First-principles data

r²SCAN-D4//ωB97X-D3(BJ) gives dissociative electron attachment to gas-phase TiF(OH) yielding F⁻ and Ti(OH) (remark: not checked against measurements; a ground state's spin is unsure) a thermodynamic threshold (T = 0 K) of 3.31 eV. PBE0-D3(BJ)//ωB97X-D3(BJ) predicts that dissociative ionization of gaseous NbO(OH) by electron impact to give NbO + OH⁺ + 2 e⁻ (remark: not checked against measurements) has a thermodynamic threshold (T = 0 K) of 17.45 eV. ωB97M-V//ωB97X-D3(BJ) predicts that the gas-phase dissociative ionization e⁻ + (CH2SiH3)2 → SiH3CH2CH2SiH2 + H⁺ + 2 e⁻ (parent molecule: 1,4-disilabutane) (remark: not checked against measurements) has a thermodynamic threshold (T = 0 K) of 17.40 eV. r²SCAN-D4//ωB97X-D3(BJ) predicts that the gas-phase dissociative electron attachment e⁻ + SiI(OMe)3 → SiI(OMe)2 + OCH3⁻ (remark: not checked against measurements) has a thermodynamic threshold (T = 0 K) of 3.35 eV. CCSD(T)//ωB97X-D3(BJ) gives the gas-phase dissociative electron attachment e⁻ + MgEt(NH2) → MgEt⁻ + NH2 (remark: not checked against measurements) a thermodynamic threshold (T = 0 K) of 2.69 eV. r²SCAN-D4//ωB97X-D3(BJ) predicts that the gas-phase dissociative ionization e⁻ + InMe2(CF3) → InMe(CF3)⁺ + CH3 + 2 e⁻ (remark: not checked against measurements) has a thermodynamic threshold (T = 0 K) of 9.21 eV. ωB97M-V//ωB97X-D3(BJ) gives the gas-phase dissociative ionization e⁻ + Hf(OMe)4(NCMe) → Hf(OMe)4⁺ + MeCN + 2 e⁻ (NCMe: acetonitrile) (remark: not checked against measurements) a thermodynamic threshold (T = 0 K) of 9.43 eV. B2GP-PLYP-D3(BJ)//ωB97X-D3(BJ) gives dissociative electron attachment to gas-phase PH(OH) yielding P(OH)⁻ + H (remark: not checked against measurements) a thermodynamic threshold (T = 0 K) of 2.53 eV. r²SCAN-D4//ωB97X-D3(BJ) predicts that the gas-phase dissociative electron attachment e⁻ + SiH2(AsH3) → SiH2⁻ + AsH3 (remark: not checked against measurements) has a thermodynamic threshold (T = 0 K) of -0.41 eV. B2GP-PLYP-D3(BJ)//ωB97X-D3(BJ) predicts that the gas-phase electron-impact dissociative ionization TaCl<sub>4</sub>I + e⁻ → Cl⁺ + TaCl<sub>3</sub>I + 2e⁻ (remark: not checked against measurements) has a thermodynamic threshold (T = 0 K) of 16.59 eV. ωB97M-V//ωB97X-D3(BJ) predicts that gas-phase CoCl⁺ production via e⁻ + CoCl(OH) → CoCl⁺ + OH + 2e⁻ (remark: not checked against measurements) has a thermodynamic threshold (T = 0 K) of 12.79 eV. CCSD(T)//ωB97X-D3(BJ) gives the gas-phase ion-pair formation e⁻ + MgH(NEtMe) → Mg(NEtMe)⁺ (rearranged) + H⁻ + e⁻ (remark: not checked against measurements) a thermodynamic threshold (T = 0 K) of 8.88 eV.